Calculated properties

Formula	Space group	Method	Result
TaRh2Cu	Fm-3m, #225	r2SCAN	intraband plasma frequency 3.47 eV; √⟨v_F²⟩ 5.21 ×10⁵ m/s; ρλ 23.4 ×10⁻¹⁶ Ω m²
RbSnVCl6	P312, #149	r2SCAN+U+rVV10	normalized first moment of the occupied V 3d projected density of states about the VBM -2.48 eV; electron occupation of the 3p subshell per chlorine atom 5.5; normalized first moment of the occupied Cl 3p projected density of states about the VBM -3.10 eV
V2Co9Ga	P4/mmm, #123	r2SCAN	magnetization 0.71 T; spin polarisation P(EF) -80 %
C3H3CsN2O3S	P2_1/c, #14	r2SCAN+rVV10	hull distance 215 meV per atom; cohesive energy 4.68 eV/atom; volumetric mass density 2.76 g/cc